Simulation summary

| Crystal | Case | Method | Remark | Result |
|---|---|---|---|---|
| amorphous In-Ga-Zn oxide (In:Ga:Zn = 2:3:1) | Ga atom (bonded to 5 O; to 4 O without the defect; 2.74 Å from the defect) at an O vacancy with one H 6.0 Å away (charge -1; as H on metal; the missing O was bonded to 1 In and 2 Ga; the metals nearest to the vacant site are In at 2.0 Å, Zn at 2.3 Å, Ga at 2.5 Å, Ga at 3.0 Å and In at 3.1 Å) | r²SCAN | such values missed their lab check; a learned potential made the glass; it may ionize in a larger cell; metals trap two of the electrons, and in HSE06 such forms are almost never as stable as charge +1 | quadrupole coupling C_Q of ⁷¹Ga 7.3 MHz; field-gradient asymmetry η 0.70 |
| amorphous Ga2O3 | Ga atom (bonded to 4 O; 3.27 Å from the defect) at an O vacancy (charge +2; the missing O was bonded to 3 Ga; nearest metals Ga at 2.1 Å, Ga at 2.2 Å, Ga at 3.0 Å, Ga at 3.1 Å and Ga at 3.3 Å) | HSE06 on r²SCAN geometries | such values missed their lab check; a learned potential made the glass | quadrupole coupling C_Q of ⁷¹Ga 17.3 MHz |
| gallium zinc oxide (amorphous, 1 Ga per 2 Zn) | Ga atom (with a share of the trapped electrons; neighbours O at 1.86, 1.92 and 1.96 Å; nearest metal Ga at 2.48 Å; 1.73 Å from the defect) at an O vacancy (charge 0; the missing O was bonded to 3 Ga; nearest metals Ga at 1.4 Å, Ga at 1.7 Å, Ga at 2.4 Å, Zn at 3.4 Å and Zn at 3.7 Å) | HSE06 on r²SCAN geometries | such values missed their lab check; a learned potential made the glass; includes a lasting rearrangement of the glass; the sign means little, as η is near 1 | quadrupole coupling C_Q of ⁷¹Ga 23.2 MHz; field-gradient asymmetry η 0.95 |
| a-InGaZnO (In:Ga:Zn = 1:4:1) | Ga atom (bonded to 4 O at 1.82 to 1.90 Å) (the higher in coupling of 2 such), defect-free, quenched sample 7 | r²SCAN with semicore states | such values missed their lab check; a learned potential made the glass | quadrupole coupling C_Q of ⁷¹Ga 13.1 MHz |